Computed values

* ScRh<sub>2</sub>NiC [P4/mmm, no. 123]: r2SCAN formation energy from the elements -0.45 eV atom⁻¹
* Nb2V2Pt [P2/m], 1 + 1 superlattice: OFR2 (remark: doubtful: it includes the strain energy of another functional's geometry) formation energy from the elements -0.19 eV atom⁻¹